{"formula": "NbRu", "sg": "P4/mmm", "xc": "r²SCAN", "density [g/cm^3]": 10.21, "cohesive energy (E_coh) [eV atom⁻¹]": 6.59, "density of states at the Fermi energy [per eV per atom]": 1.12}
{"formula": "orthorhombic ZrCoB4", "sg": "Cmmm", "xc": "r²SCAN", "V/N [A^3/atom]": 8.7}